Simulation summary

We ran r²SCAN+U on Sr2CoTaO6 (space group Fm-3m) (at 300 K) and found that its lattice thermal conductivity κL is 7.9 W/m·K, its κ_lat without phonon-isotope scattering is 8.0 W/m·K, its lattice thermal conductivity at a grain size of 100 nm is 6.6 W/m·K, its lattice thermal diffusivity αL is 2.9 mm²/s, its isochoric heat capacity per unit volume is 2.75 MJ/(m³ K) and its heat-capacity-weighted anharmonic linewidth-to-frequency ratio in percent is 1.9.

We ran r²SCAN+rVV10 on Na2ZnSn2S6 (space group Fdd2) (300 K) and found that its phonon frequency below which 50% of the heat is carried for a grain size of 100 nm is 35 cm-1 and its phonon frequency below which 90% of the heat is carried for a grain size of 100 nm is 177 cm-1.

We ran r²SCAN+rVV10 on ZrSeS2 (space group P2_1/m) (600 K) and found that its κL along a is 4.4 W/m·K, its lattice thermal conductivity κl in the b direction is 10 W/m·K and its κL,c is 0.87 W/m·K.

We ran HSE06 + spin-orbit coupling on SrYAuTe3 (space group P2_1/m) and found that its intrinsic Seebeck coefficient along the direction of highest electrical conductivity at 600 K is 205 μV/K, its intrinsic Seebeck coefficient along the direction of highest electrical conductivity at 900 K is 110 μV/K, its intrinsic S at T = 600 K along the principal axis with the second-largest σ is -513 μV/K, its intrinsic S at T = 900 K along the principal axis with the second-largest σ is -407 μV/K, its Seebeck coefficient α without doping (third most conductive axis, T = 600 K) is 40 μV/K and its Seebeck coefficient α without doping (third most conductive axis, T = 900 K) is -7 μV/K.

When Ag3GeSe2S2 (space group C2) (300 K) is calculated with r²SCAN (remark: metallic, and in good metals electrons carry most of the heat; the lattice part leaves out scattering by electrons, so may be too high), the κL along a is 0.77 W/m·K, the lattice thermal conductivity κl in the b direction is 0.65 W/m·K and the κL,c is 0.72 W/m·K.

When ScSnMoO6 (space group P4_2nm) is calculated with HSE, the clamped-ion dielectric permittivity ε(∞) is 4.92, the refractive index is 2.22, the optical anisotropy Δn is 0.123, the below-gap reflectance is 0.143 and the electronic polarizability is 14.3 Å³ per formula unit.

We ran r²SCAN + spin-orbit coupling on holes in Ge4SiS6 (space group Cc) and found that its thermopower at 900 K for a doping level of 1e+18 cm⁻³ is 718 μV/K, its thermopower at 900 K for a doping level of 1e+19 cm⁻³ is 520 μV/K, its thermopower at 900 K for a doping level of 1e+20 cm⁻³ is 322 μV/K and its thermopower at 900 K for a doping level of 1e+21 cm⁻³ is 134 μV/K.

We ran r²SCAN on Ti3TaC4 (space group Pm-3m) and found that its maximum phonon frequency is 838 cm-1, its average phonon wavenumber is 429 cm-1, its θD (from mean phonon frequency) is 823 K, its maximum phonon gap width Δω_max is 74 cm-1, its phonon zero-point energy EZP is 79.7 meV per atom and its gravimetric heat capacity at constant volume (298 K) is 0.373 J/(g K).